First-principles data

orthorhombic GaFe4WV2 (Pmmm, No. 47) was studied in DFT-LDA (remark: doubtful: it includes the strain energy of another functional's geometry), where its ΔE_mix vs. Pmmm V3Fe4Ga and Pmmm W3Fe4Ga equals 9.557 meV/atom.